First-principles data

r2SCAN on r2SCAN+rVV10 geometries predicts that the reaction Si-O + NH3 → Si-NH2 + H-O of one molecule with one Si-O bond in SiOCN glass (H atomic fraction 11%, model stoichiometry Si$_{40}$O$_{40}$N$_{18}$C$_{10}$H$_{14}$) (attack on one representative Si center with 1 O, 2 N and 1 C neighbors, breaking its 1.63 Å bond to the O that bridges 2 Si at 114°) (remark: not checked against measurements; the glass is a bond-switching model) has an energy of the molecular precursor state relative to the gas-phase molecule plus the empty glass of -0.51 eV.

rev-vdW-DF2 on r2SCAN+rVV10 geometries gives the reaction Si-O + H2O → Si-OH + H-O of one molecule with one Si-O bond in amorphous SiO_x network with stoichiometry x = 1.75 (represented by Si$_{40}$O$_{70}$) (for one representative 1.62 Å Si–O bond, attacked Si coordinated by 4 O, leaving O by 2 Si, Si–O–Si angle 127°) (remark: not checked against measurements; the glass is a bond-switching model) an energy of the molecular precursor state relative to the gas-phase molecule plus the empty glass of -0.35 eV.

r2SCAN on r2SCAN+rVV10 geometries gives the reaction Si-N + H2S → Si-SH + H-N of one molecule with one Si-N bond in amorphous hydrogenated silicon carbonitride (a-SiCN:H) containing 39 at.% hydrogen (Si$_{36}$N$_{22}$C$_{28}$H$_{54}$ model) (one 1.71 Å bond, chosen for its low-lying saddle point, between the attacked Si (bonded to 4 N) and the leaving N (bonded to 1 H and 2 Si, at 112° and 127° to the bond)) (remark: not checked against measurements; the glass is a bond-switching model) an energy of the molecular precursor state relative to the gas-phase molecule plus the empty glass of -0.10 eV.

rev-vdW-DF2 on r2SCAN+rVV10 geometries gives the reaction Si-O + NH3 → Si-NH2 + H-O of one molecule with one Si-O bond in ordinary-density a-SiO$_2$ constructed with a bond-switching algorithm (for one representative 1.61 Å Si–O bond, attacked Si coordinated by 4 O, leaving O by 2 Si, Si–O–Si angle 146°) (remark: not checked against measurements; the glass is a bond-switching model; other bonds change too) an energy of the molecular precursor state relative to the gas-phase molecule plus the empty glass of 0.00 eV.

PBE0-D3(BJ) on r2SCAN+rVV10 geometries gives the reaction Si-N + H2O → Si-OH + H-N of one molecule with one Si-N bond in hydrogenated amorphous silicon nitride (SiN:H) with 20% H (modelled as Si44N62H26) (at one 1.71 Å bond picked as typical, with the attacked Si bonded to 4 N, and the leaving N to 3 Si at angles of 111° and 131° to the bond) (remark: not checked against measurements; the glass is a bond-switching model) an energy of the molecular precursor state relative to the gas-phase molecule plus the empty glass of 0.45 eV.

r2SCAN on r2SCAN+rVV10 geometries predicts that the reaction Si-N + HF → Si-F + H-N of one molecule with one Si-N bond in SiBCN glass (H atomic fraction 8%, model stoichiometry Si$_{28}$B$_{24}$N$_{54}$C$_8$H$_{10}$) (representative scissile bond of 1.78 Å, attacked Si center 4-fold coordinated by N, departing N 3-fold by Si, angled 111° and 122° from that bond) (remark: not checked against measurements; the glass is a bond-switching model; this glass's gap and easiest reactions may be those of defects) has an energy of the molecular precursor state relative to the gas-phase molecule plus the empty glass of -0.34 eV.

PBE0-D3(BJ) on r2SCAN+rVV10 geometries predicts that the reaction Al-N + NH3 → Al-NH2 + H-N of one molecule with one Al-N bond in amorphous-phase AlN (for one 1.84 Å Al–N linkage taken as typical, its attacked Al having 4 bonds to N and its outgoing N bridging 4 Al at 85°, 126° and 129° to the linkage) (remark: not checked against measurements; a learned potential made the glass; other bonds change too; the search is unsure in glasses with a metal; includes a lasting rearrangement of the glass) has an energy of the molecular precursor state relative to the gas-phase molecule plus the empty glass of 1.85 eV.

r2SCAN on r2SCAN+rVV10 geometries gives the reaction Si-C + NH3 → Si-NH2 + H-C of one molecule with one Si-C bond in amorphous hydrogenated silicon carbonitride (a-SiCN:H) containing 21 at.% hydrogen (Si$_{46}$N$_{32}$C$_{26}$H$_{28}$ model) (cleavage of one 1.96 Å bond chosen for a low-lying transition state, between an attacked Si bonded to 1 H and 3 C and a leaving C bonded to 4 Si at 87°, 99° and 117° to the cleaved bond) (remark: not checked against measurements; the glass is a bond-switching model; this glass's gap and easiest reactions may be those of defects) an energy of the molecular precursor state relative to the gas-phase molecule plus the empty glass of -0.07 eV.

rev-vdW-DF2 on r2SCAN+rVV10 geometries gives the reaction Hf-O + H2 → Hf-H + H-O of one molecule with one Hf-O bond in amorphous-phase HfO$_2$ (one site chosen for a low-lying TS, d(Hf–O) = 1.92 Å, ∠Hf–O–Hf = 113°, 7 O on the attacked Hf, 2 Hf on the leaving O) (remark: not checked against measurements; a learned potential made the glass; the search is unsure in glasses with a metal) an energy of the molecular precursor state relative to the gas-phase molecule plus the empty glass of 0.03 eV.

r2SCAN on r2SCAN+rVV10 geometries predicts that the reaction Si-O + H2S → Si-SH + H-O of one molecule with one Si-O bond in organosilica glass (SiCOH) with Si:CH3 = 3:2 (model composition Si$_{27}$C$_{18}$O$_{45}$H$_{54}$) (at one Si–O–Si linkage of 140°, 1.63 Å breaking bond selected for a low-energy saddle point, target Si bonded to 3 O and 1 C, leaving O to 2 Si) (remark: not checked against measurements; the glass is a bond-switching model) has an energy of the molecular precursor state relative to the gas-phase molecule plus the empty glass of -0.14 eV.

rev-vdW-DF2 on r2SCAN+rVV10 geometries gives the reaction Zr-O + H2 → Zr-H + H-O of one molecule with one Zr-O bond in amorphous-phase ZrO$_2$ (representative scissile bond of 2.13 Å, attacked Zr center 6-fold coordinated by O, departing O 3-fold by Zr, angled 110° and 143° from that bond) (remark: not checked against measurements; a learned potential made the glass; other bonds change too; the search is unsure in glasses with a metal) an energy of the molecular precursor state relative to the gas-phase molecule plus the empty glass of 1.50 eV.

PBE0-D3(BJ) on r2SCAN+rVV10 geometries gives the reaction Si-Si + HF → Si-F + H-Si of one molecule with one Si-Si bond in silicon-rich amorphous SiN:H network in which H makes up 13% of the atoms (Si$_{52}$N$_{56}$H$_{16}$ cell) (at one 2.44 Å bond picked for a low product, with the attacked Si bonded to 3 N and 1 Si, and the leaving Si to 3 N and 1 Si at angles of 90°, 114° and 119° to the bond) (remark: not checked against measurements; the glass is a bond-switching model) an energy of the molecular precursor state relative to the gas-phase molecule plus the empty glass of 0.89 eV.

r2SCAN on r2SCAN+rVV10 geometries gives the reaction Si-CH3 + H2 → Si-H + CH4 of one molecule with one Si-CH3 bond in amorphous carbon-doped silicon oxide (SiCOH) with a methyl/Si molar ratio of one third (represented by Si$_{30}$C$_{10}$O$_{55}$H$_{30}$) (single site chosen for a low-energy transition state: bond length 1.83 Å, Si under attack with 3 O and 1 C neighbors, departing C with 3 H and 1 Si neighbors and angles to the bond of 107°, 112° and 113°) (remark: not checked against measurements; the glass is a bond-switching model) an energy of the molecular precursor state relative to the gas-phase molecule plus the empty glass of -0.02 eV.

r2SCAN+rVV10 gives the reaction Al-O + NH3 → Al-NH2 + H-O of one molecule with one Al-O bond in amorphous-phase HfAl$_2$O$_5$ (representative scissile bond of 1.82 Å, attacked Al center 5-fold coordinated by O, departing O 3-fold by Al, angled 98° and 132° from that bond) (remark: not checked against measurements; a learned potential made the glass; other bonds change too; the search is unsure in glasses with a metal) an energy of the molecular precursor state relative to the gas-phase molecule plus the empty glass of 1.31 eV.

r2SCAN+rVV10 predicts that the reaction Mg-O + HF → Mg-F + H-O of one molecule with one Mg-O bond in amorphous-phase MgSiO$_3$ (at one 2.02 Å bond picked for a low product, with the attacked Mg bonded to 5 O, and the leaving O to 1 Si and 2 Mg at angles of 91° and 137° to the bond) (remark: not checked against measurements; a learned potential made the glass; other bonds change too; the search is unsure in glasses with a metal; counted from a lower form of the glass) has an energy of the molecular precursor state relative to the gas-phase molecule plus the empty glass of -1.17 eV.

rev-vdW-DF2 on r2SCAN+rVV10 geometries predicts that the reaction B-O + HCl → B-Cl + H-O of one molecule with one B-O bond in BPSG dielectric containing three boron and two phosphorus atoms per 14 silicon atoms (represented by Si$_{28}$B$_6$P$_4$O$_{75}$) (one typical scissile bond of 1.38 Å, first coordination shell of the attacked B: 3 O, of the leaving O: 1 B and 1 P subtending 142°) (remark: not checked against measurements; the glass is a bond-switching model) has an energy of the molecular precursor state relative to the gas-phase molecule plus the empty glass of -0.13 eV.

rev-vdW-DF2 on r2SCAN+rVV10 geometries predicts that the reaction B-N + HF → B-F + H-N of one molecule with one B-N bond in non-crystalline sp² BN (one bond selected for low E$_{TS}$, r = 1.46 Å, CN(attacked B) = 3 N, CN(leaving N) = 3 B, θ(B–N–B) = 95° and 139° relative to the bond) (remark: not checked against measurements; the glass is a bond-switching model) has an energy of the molecular precursor state relative to the gas-phase molecule plus the empty glass of -0.56 eV.

PBE0-D3(BJ) on r2SCAN+rVV10 geometries predicts that the reaction Si-O + HF → Si-F + H-O of one molecule with one Si-O bond in amorphous Al2SiO5 (at one 1.57 Å bond picked for a low transition state, with the attacked Si bonded to 4 O, and the leaving O to 1 Si and 1 Al at an angle of 121° to the bond) (remark: not checked against measurements; a learned potential made the glass; other bonds change too; the search is unsure in glasses with a metal) has an energy of the molecular precursor state relative to the gas-phase molecule plus the empty glass of -0.20 eV.

r2SCAN+rVV10 predicts that the reaction Si-F + H2 → Si-H + HF of one molecule with one Si-F bond in fluorosilicate glass (SiOF) with 7% F (modelled as Si36F8O68) (at one 1.58 Å bond picked for a low product, with the attacked Si bonded to 1 F and 3 O, and the leaving F to 1 Si) (remark: not checked against measurements; the glass is a bond-switching model) has an energy of the molecular precursor state relative to the gas-phase molecule plus the empty glass of 0.06 eV.

rev-vdW-DF2 on r2SCAN+rVV10 geometries gives the reaction Si-C + H2O → Si-OH + H-C of one molecule with one Si-C bond in H-free amorphous silicon oxycarbide with 9 at.% C (Si$_{42}$C$_{10}$O$_{64}$ model) (one representative site: d(Si–C) = 1.87 Å, attacked Si neighbors 2 O + 2 C, leaving C neighbors 4 Si, ∠Si–C–Si = 101°, 105°, 127° from this bond) (remark: not checked against measurements; the glass is a bond-switching model) an energy of the molecular precursor state relative to the gas-phase molecule plus the empty glass of 0.17 eV.

r2SCAN+rVV10 predicts that the reaction B-O + NH3 → B-NH2 + H-O of one molecule with one B-O bond in BSG dielectric containing four boron atoms per 15 silicon atoms (represented by Si$_{30}$B$_8$O$_{72}$) (at one 1.37 Å bond of the attacked BO3 unit, selected for low transition-state energy, the leaving O bridging 1 B and 1 Si at an angle of 124°) (remark: not checked against measurements; the glass is a bond-switching model) has an energy of the molecular precursor state relative to the gas-phase molecule plus the empty glass of -1.06 eV.

r2SCAN+rVV10 predicts that the reaction Si-O + H2O → Si-OH + H-O of one molecule with one Si-O bond in amorphous-phase ZrSiO$_4$ (single reaction site chosen for low E$_{product}$, 1.62 Å bond, first shell of attacked Si: 4 O, of leaving O: 1 Si and 2 Zr, θ at O = 90° and 171° relative to the bond) (remark: not checked against measurements; a learned potential made the glass; other bonds change too; the search is unsure in glasses with a metal) has an energy of the molecular precursor state relative to the gas-phase molecule plus the empty glass of -0.77 eV.

r2SCAN+rVV10 gives the reaction Si-OH + HCl → Si-Cl + H2O of one molecule with one Si-OH bond in SiO$_2$ (amorphous, Si:OH = 6:1, model formula Si$_{36}$O$_{75}$H$_6$) (reaction at Si in 4-fold O coordination, cleaving a representative 1.62 Å bond to O that links 1 H and 1 Si at an angle of 114°) (remark: not checked against measurements; the glass is a bond-switching model) an energy of the molecular precursor state relative to the gas-phase molecule plus the empty glass of -0.51 eV.

r2SCAN+rVV10 predicts that the reaction Si-O + HF → Si-F + H-O of one molecule with one Si-O bond in organosilicate glass (SiCOH) with one methyl group to each Si (modelled as Si22C22O33H66) (at one 1.64 Å bond picked for a low transition state, with the attacked Si bonded to 2 O and 2 C, and the leaving O to 2 Si at an angle of 137° to the bond) (remark: not checked against measurements; the glass is a bond-switching model) has an energy of the molecular precursor state relative to the gas-phase molecule plus the empty glass of -0.51 eV.